{"compound": "Al2CuMo", "space_group": "P4/mmm", "system": "substitutional In on the Al site (InAl), 25% In-doped", "method": "PBEsol+DMFT", "largest long-lived d-shell local moment in the paramagnetic state [Bohr magnetons]": 0.316, "largest instantaneous d-shell magnetic moment [Bohr magnetons]": 1.740}